{"compound": "MgMn2(PO4)2", "space_group": "Amm2, no. 38", "method": "r2SCAN+U shifted to the HSE06 gap", "n_∞": 1.70, "optical permittivity ε_opt": 2.88, "refractive index at 589 nm": 1.71, "birefringence Δn at long wavelengths": 0.008, "Δn at 589 nm": 0.007, "V_d": 60}
{"compound": "gadolinium manganese gallium sulfide Gd3MnGaS7", "space_group": "P6_3, no. 173", "method": "r2SCAN shifted to the HSE06 gap", "n_∞": 2.52, "optical permittivity ε_opt": 6.38, "refractive index at 589 nm": 2.67, "birefringence Δn at long wavelengths": 0.038, "Δn at 589 nm": 0.056, "V_d": 12}
{"compound": "C2H6AlF4N5", "space_group": "Fdd2, no. 43", "method": "r2SCAN+rVV10 shifted to the HSE06 gap", "n_∞": 1.56, "optical permittivity ε_opt": 2.44, "refractive index at 589 nm": 1.58, "birefringence Δn at long wavelengths": 0.184, "Δn at 589 nm": 0.196, "V_d": 45}
{"compound": "gallium vanadium bromide Ga2VBr8", "space_group": "C2/m, no. 12", "method": "r2SCAN+U+rVV10 shifted to the HSE06 gap", "n_∞": 1.90, "optical permittivity ε_opt": 3.60, "refractive index at 589 nm": 1.95, "birefringence Δn at long wavelengths": 0.093, "Δn at 589 nm": 0.108, "V_d": 26}
{"compound": "strontium tin vanadium oxide Sr2SnVO6", "space_group": "P2_1/c, no. 14", "method": "r2SCAN+U shifted to the HSE06 gap", "n_∞": 2.06, "optical permittivity ε_opt": 4.25, "refractive index at 589 nm": 2.13, "birefringence Δn at long wavelengths": 0.052, "Δn at 589 nm": 0.051, "V_d": 16}
{"compound": "Ac2CrTeO8", "space_group": "P-1, no. 2", "method": "r2SCAN shifted to the HSE06 gap", "n_∞": 2.00, "optical permittivity ε_opt": 4.01, "refractive index at 589 nm": 2.08, "birefringence Δn at long wavelengths": 0.227, "Δn at 589 nm": 0.283, "E_onset (direct absorption, α = 1/μm) [eV]": 2.44}
{"compound": "C6H10ClNO", "space_group": "C2/c, no. 15", "method": "r2SCAN+rVV10 shifted to the HSE06 gap", "n_∞": 1.62, "optical permittivity ε_opt": 2.63, "refractive index at 589 nm": 1.64, "birefringence Δn at long wavelengths": 0.078, "Δn at 589 nm": 0.083, "V_d": 54}
{"compound": "gallium chromium oxide Ga2Cr4O9", "space_group": "P-3c1, no. 165", "method": "r2SCAN+U shifted to the HSE06 gap", "n_∞": 2.13, "optical permittivity ε_opt": 4.52, "refractive index at 589 nm": 2.18, "birefringence Δn at long wavelengths": 0.001, "Δn at 589 nm": 0.003, "V_d": 31}
{"compound": "InSbSe", "space_group": "Cm, no. 8", "method": "r2SCAN+rVV10 shifted to the HSE06 gap", "n_∞": 3.44, "optical permittivity ε_opt": 11.8, "refractive index at 589 nm": 4.26, "birefringence Δn at long wavelengths": 0.293, "Δn at 589 nm": 0.592, "E_onset (direct absorption, α = 1/μm) [eV]": 1.40}
{"compound": "LuFePoO6", "space_group": "P-31c, no. 163", "method": "r2SCAN+U shifted to the HSE06 gap", "n_∞": 2.15, "optical permittivity ε_opt": 4.63, "refractive index at 589 nm": 2.26, "birefringence Δn at long wavelengths": 0.119, "Δn at 589 nm": 0.132, "V_d": 12}
{"compound": "TlHg3F7", "space_group": "C2/m", "method": "r2SCAN shifted to the HSE06 gap", "n_∞": 1.86, "optical permittivity ε_opt": 3.46, "refractive index at 589 nm": 1.93, "birefringence Δn at long wavelengths": 0.032, "Δn at 589 nm": 0.033, "V_d": 15}
{"compound": "Sr4OBr6", "space_group": "P6_3mc, no. 186", "method": "r2SCAN+rVV10 shifted to the HSE06 gap", "n_∞": 1.84, "optical permittivity ε_opt": 3.37, "refractive index at 589 nm": 1.87, "birefringence Δn at long wavelengths": 0.007, "Δn at 589 nm": 0.007, "V_d": 37}
{"compound": "AgGaGeSe4", "space_group": "I-4, no. 82", "method": "r2SCAN+rVV10 shifted to the HSE06 gap", "n_∞": 2.74, "optical permittivity ε_opt": 7.53, "refractive index at 589 nm": 3.10, "birefringence Δn at long wavelengths": 0.024, "Δn at 589 nm": 0.049, "E_onset (direct absorption, α = 1/μm) [eV]": 2.25}
{"compound": "Zr4ON3F5", "space_group": "P2_1/c, no. 14", "method": "r2SCAN shifted to the HSE06 gap", "n_∞": 2.21, "optical permittivity ε_opt": 4.87, "refractive index at 589 nm": 2.28, "birefringence Δn at long wavelengths": 0.262, "Δn at 589 nm": 0.307, "V_d": 23}
{"compound": "C3H11NO7P2Zn", "space_group": "P-1", "method": "r2SCAN+rVV10 shifted to the HSE06 gap", "n_∞": 1.60, "optical permittivity ε_opt": 2.55, "refractive index at 589 nm": 1.61, "birefringence Δn at long wavelengths": 0.034, "Δn at 589 nm": 0.035, "V_d": 74}
{"compound": "Ca6Se5S", "space_group": "C2/m", "method": "r2SCAN+rVV10 shifted to the HSE06 gap", "n_∞": 2.23, "optical permittivity ε_opt": 4.96, "refractive index at 589 nm": 2.33, "birefringence Δn at long wavelengths": 0.000, "Δn at 589 nm": 0.000, "V_d": 17}
{"compound": "GaSi2HS", "space_group": "R3m, no. 160", "method": "r2SCAN+rVV10 shifted to the HSE06 gap", "n_∞": 2.59, "optical permittivity ε_opt": 6.70, "refractive index at 589 nm": 2.78, "birefringence Δn at long wavelengths": 0.251, "Δn at 589 nm": 0.296, "E_onset (direct absorption, α = 1/μm) [eV]": 2.60}
{"compound": "strontium cobalt niobium oxide Sr3CoNb2O9", "space_group": "C2/m, no. 12", "method": "r2SCAN+U shifted to the HSE06 gap", "n_∞": 2.14, "optical permittivity ε_opt": 4.58, "refractive index at 589 nm": 2.21, "birefringence Δn at long wavelengths": 0.020, "Δn at 589 nm": 0.020, "V_d": 20}
{"compound": "intermetallic Rb4AgAuBi2", "space_group": "C2/m, no. 12", "method": "r2SCAN+rVV10 shifted to the HSE06 gap", "n_∞": 2.80, "optical permittivity ε_opt": 7.85, "refractive index at 589 nm": 4.33, "birefringence Δn at long wavelengths": 0.666, "Δn at 589 nm": 1.518, "E_onset (direct absorption, α = 1/μm) [eV]": 2.02}
{"compound": "SrCaH2Cl2", "space_group": "P4mm", "method": "r2SCAN shifted to the HSE06 gap", "n_∞": 1.84, "optical permittivity ε_opt": 3.40, "refractive index at 589 nm": 1.88, "birefringence Δn at long wavelengths": 0.002, "Δn at 589 nm": 0.000, "V_d": 34}
{"compound": "CsCdPdF5", "space_group": "Imma", "method": "r2SCAN shifted to the HSE06 gap", "n_∞": 1.60, "optical permittivity ε_opt": 2.56, "refractive index at 589 nm": 1.62, "birefringence Δn at long wavelengths": 0.036, "Δn at 589 nm": 0.040, "V_d": 43}
{"compound": "strontium copper scandium sulfide SrCuScS3", "space_group": "Cmcm, no. 63", "method": "r2SCAN shifted to the HSE06 gap", "n_∞": 2.54, "optical permittivity ε_opt": 6.44, "refractive index at 589 nm": 2.76, "birefringence Δn at long wavelengths": 0.139, "Δn at 589 nm": 0.192, "E_onset (direct absorption, α = 1/μm) [eV]": 2.54}
{"compound": "C17H13F3O2S", "space_group": "P-1, no. 2", "method": "r2SCAN+rVV10 shifted to the HSE06 gap", "n_∞": 1.77, "optical permittivity ε_opt": 3.14, "refractive index at 589 nm": 1.84, "birefringence Δn at long wavelengths": 0.255, "Δn at 589 nm": 0.309, "V_d": 14}
{"compound": "KScP2Se7", "space_group": "C2, no. 5", "method": "r2SCAN+rVV10 shifted to the HSE06 gap", "n_∞": 2.45, "optical permittivity ε_opt": 6.03, "refractive index at 589 nm": 2.73, "birefringence Δn at long wavelengths": 0.151, "Δn at 589 nm": 0.326, "E_onset (direct absorption, α = 1/μm) [eV]": 2.27}
{"compound": "sodium barium neptunium selenide Na3Ba2NpSe6", "space_group": "C2/m, no. 12", "method": "r2SCAN+rVV10 shifted to the HSE06 gap", "n_∞": 2.53, "optical permittivity ε_opt": 6.40, "refractive index at 589 nm": 2.44, "birefringence Δn at long wavelengths": 0.109, "Δn at 589 nm": 0.138, "E_onset (direct absorption, α = 1/μm) [eV]": 1.20}
{"compound": "potassium lithium cerium antimonide KLi2CeSb2", "space_group": "P-3m1, no. 164", "method": "r2SCAN+rVV10 shifted to the HSE06 gap", "n_∞": 2.96, "optical permittivity ε_opt": 8.79, "refractive index at 589 nm": 4.26, "birefringence Δn at long wavelengths": 0.129, "Δn at 589 nm": 0.132, "E_onset (direct absorption, α = 1/μm) [eV]": 1.41}
{"compound": "LiNbO3-type magnesium metatitanate", "space_group": "R3c, no. 161", "experimental value": "MgTiO3 (geikielite (hexagonal), R-3): refractive index 2.19 (mean index)", "method": "r2SCAN shifted to the HSE06 gap", "n_∞": 2.09, "optical permittivity ε_opt": 4.36, "refractive index at 589 nm": 2.14, "birefringence Δn at long wavelengths": 0.121, "Δn at 589 nm": 0.133, "V_d": 27}
{"compound": "cerium platinum chloride CePtCl6", "space_group": "C2/m, no. 12", "method": "r2SCAN+rVV10 shifted to the HSE06 gap", "n_∞": 2.16, "optical permittivity ε_opt": 4.67, "refractive index at 589 nm": 2.54, "birefringence Δn at long wavelengths": 0.369, "Δn at 589 nm": 0.807, "E_onset (direct absorption, α = 1/μm) [eV]": 2.05}
{"compound": "RbScHBP2O9", "space_group": "P-1, no. 2", "method": "r2SCAN shifted to the HSE06 gap", "n_∞": 1.60, "optical permittivity ε_opt": 2.56, "refractive index at 589 nm": 1.61, "birefringence Δn at long wavelengths": 0.019, "Δn at 589 nm": 0.021, "V_d": 72}
{"compound": "Bi(HSeO3)(SeO3)", "space_group": "Cmc2_1, no. 36", "method": "r2SCAN shifted to the HSE06 gap + SOC", "n_∞": 1.88, "optical permittivity ε_opt": 3.54, "refractive index at 589 nm": 1.93, "birefringence Δn at long wavelengths": 0.144, "Δn at 589 nm": 0.161, "V_d": 26}
{"compound": "magnesium cobalt iron oxide Mg14CoFeO16", "space_group": "P4/mmm, no. 123", "method": "r2SCAN+U shifted to the HSE06 gap", "n_∞": 1.75, "optical permittivity ε_opt": 3.05, "refractive index at 589 nm": 1.77, "birefringence Δn at long wavelengths": 0.015, "Δn at 589 nm": 0.018, "V_d": 53}
{"compound": "sodium erbium magnesium chloride NaErMgCl6", "space_group": "P-31c, no. 163", "method": "r2SCAN+rVV10 shifted to the HSE06 gap", "n_∞": 1.70, "optical permittivity ε_opt": 2.90, "refractive index at 589 nm": 1.72, "birefringence Δn at long wavelengths": 0.021, "Δn at 589 nm": 0.023, "V_d": 46}